Cs3Rb2AuBi2 in R-3m was studied in r2SCAN+rVV10, where its DOS effective mass md* of the conduction band equals 0.19 m0, its effective density of states at the conduction band edge at 300 K equals 2e+18 cm^-3, its energy separation to the next conduction band equals 0.87 eV, its valence-band hole effective mass equals 1.3 m0, its valence-band density-of-states effective mass equals 4.5 m0 and its NV (300 K) equals 2.4e+20 cm^-3.
RbSiSe₃ in P1̄, No. 2 was studied in r2SCAN + SOC, where its spin-splitting energy ΔE (VB) equals 0.00 meV, its valence-band spin-splitting strength αv equals 0.00 eV Å, its spin splitting ΔCB equals 0.00 meV and its spin-splitting coefficient α for conduction electrons equals 0.00 eV Å.
Within r2SCAN meta-GGA, BaPdIn₆ in P4/mmm, No. 123 is found to have a 11 component of the elastic stiffness tensor in Voigt notation of 85.7 GPa, a 12 component of the elastic stiffness tensor in Voigt notation of 27.6 GPa, a 13 component of the elastic stiffness tensor in Voigt notation of 39.2 GPa, a 33 component of the elastic stiffness tensor in Voigt notation of 93.5 GPa, a 44 component of the elastic stiffness tensor in Voigt notation of 22.8 GPa and a 66 component of the elastic stiffness tensor in Voigt notation of 24.1 GPa.
Within r2SCAN meta-GGA, Ba₂YAmO₆ in Fm3̄m, No. 225 is found to have a volume of 16 Å³ per atom.
Within r2SCAN meta-GGA, NbV2Pt in P42/mmc is found to have an ωp of 2.55 eV, a √⟨v_F²⟩ of 2.12 ×10⁵ m/s, an electrical resistivity times electron MFP of 17.5 ×10⁻¹⁶ Ω m², a lowest plasma frequency ωp of 2.41 eV, a Drude plasma energy (maximum over directions) of 2.80 eV and a figure of merit ρλ along the optimal transport axis of 15.5 ×10⁻¹⁶ Ω m².
BaAs₂ in Pc, No. 7 was studied in r2SCAN+rVV10, where its bulk modulus K equals 38 GPa.
Within r2SCAN meta-GGA, NiAuSn in Pnma, No. 62 is found to have an ε2^inter(3 eV) of 14 and an ε2^inter(5 eV) of 6.5.
Sr₂Au₂Bi₃ in C2/m, No. 12 was studied in r2SCAN+rVV10, where its unscreened free-electron (Drude) plasma energy equals 3.58 eV, its minimum principal-axis bare plasma energy ħω_p,min equals 2.43 eV, its energy of the lowest-lying plasmon equals 11.07 eV, its plasmonic FOM (−Re ε/Im ε) at 633 nm equals 0.26, its solar absorptance of an opaque sample equals 42 % and its daylight transmission at 10 nm thickness equals 29 %.